First-principles data

## chalcopyrite magnesium germanium diphosphide, substitutional palladium on the magnesium site (PdMg), site fraction 1/8
PBEsol results
substitutional energy: 1.10 eV

## Na₂TlSbI₆ (R3, rhombohedral), substitutional silver on the sodium site (AgNa) (site 1 of 2), site fraction 1/8
PBEsol results
substitutional energy: 2.27 eV

## Hf3Zr4TaN8 (R-3m), Pb substituting for Zr (site 1 of 2), 1 in 8
r2SCAN+rVV10 results
substitutional energy: 6.37 eV

## spinel GeCu2O4 (I41/amd), Si substituting for Ge, 1 in 4
PBEsol results
remark: doubtful: it relaxed to a cell whose proportions differ from the given one's by over 8%
substitutional energy: -3.13 eV

## InGa5Al2N8 (C222), P substituting for N (next to 1 Al, 2 Ga and 1 In), 1 in 16
r2SCAN results
substitutional energy: 2.48 eV

## TiPdSi (Pnma, orthorhombic), substitutional magnesium on the titanium site (MgTi), site fraction 1/8
LDA results
remark: doubtful: it includes the strain energy of another functional's geometry
substitutional energy: 1.43 eV

## VMoAs₄ (Cm, monoclinic), substitutional tin on the arsenic site (Sn_As) (next to 3 As, 2 Mo and 1 V), site fraction 1/24
r2SCAN results
substitutional energy: 0.79 eV

## distrontium stannate (Cmce, orthorhombic), substitutional gallium on the tin site (GaSn), site fraction 1/4
PBEsol results
substitutional energy: 1.48 eV

## elemental silicon (Ia-3, cubic), substitutional arsenic dopant (AsSi), site fraction 1/64
PBEsol results
substitutional energy: 0.30 eV

## Mo₃SnS₇Te (P3m1, trigonal), substitutional vanadium on the molybdenum site (site 1 of 3), site fraction 1/9
LDA results
remark: doubtful: it includes the strain energy of another functional's geometry
substitutional energy: -0.22 eV

## lead(IV) oxide (Pnma, orthorhombic), substitutional hafnium on the lead site (HfPb), site fraction 1/8
r2SCAN results
remark: doubtful
substitutional energy: -8.24 eV

## ZnGa2O4 (Imma), Al substituting for Zn, 1 in 4
LDA results
remark: doubtful: it includes the strain energy of another functional's geometry
substitutional energy: -2.74 eV